Calculated properties

DFT-PBEsol predicts that diffusion of interstitial Au in rutile germanium oxide in P42/mnm (path: the lowest for long-range travel along one line, charge +1) (remark: not checked against measurements) has a ΔP_min, lowest principal value of the transition-state elastic dipole tensor less the orientational average of the ground-state one (P > 0 for expansion) of -10.2 eV, a middle principal value of the elastic dipole difference between the transition state and the orientational average of the ground state, positive for expansion of -2.8 eV and a max. principal value of the migration dipole tensor, transition state minus orientational average of the ground state (> 0 for expansion) of 0.9 eV.

DFT (r2SCAN) gives diffusion of interstitial Ti in bixbyite yttrium(III) oxide (path: the lowest for long-range travel, charge +4) (remark: depends on the cell's size; not checked against measurements) a ΔP_min, lowest principal value of the transition-state elastic dipole tensor less the orientational average of the ground-state one (P > 0 for expansion) of -15.4 eV, a middle principal value of the elastic dipole difference between the transition state and the orientational average of the ground state, positive for expansion of -1.0 eV and a max. principal value of the migration dipole tensor, transition state minus orientational average of the ground state (> 0 for expansion) of 12.6 eV.

hybrid DFT (HSE06) gives diffusion of interstitial Ge in zirconium(IV) silicate (ZrSiO4) in I41/amd (path: the lowest for long-range travel along one line, charge +4) (remark: depends on the cell's size; a rival form or path lies close; not checked against measurements) a ΔP_min, lowest principal value of the transition-state elastic dipole tensor less the orientational average of the ground-state one (P > 0 for expansion) of -10.8 eV, a middle principal value of the elastic dipole difference between the transition state and the orientational average of the ground state, positive for expansion of -8.6 eV and a max. principal value of the migration dipole tensor, transition state minus orientational average of the ground state (> 0 for expansion) of 4.9 eV.

DFT (r2SCAN) gives diffusion of interstitial Zn in boron nitride (BN) in F-43m (path: the lowest for long-range travel, charge 0) (remark: not checked against measurements) a ΔP_min, lowest principal value of the transition-state elastic dipole tensor less the orientational average of the ground-state one (P > 0 for expansion) of -24.5 eV, a middle principal value of the elastic dipole difference between the transition state and the orientational average of the ground state, positive for expansion of -4.8 eV and a max. principal value of the migration dipole tensor, transition state minus orientational average of the ground state (> 0 for expansion) of 15.9 eV.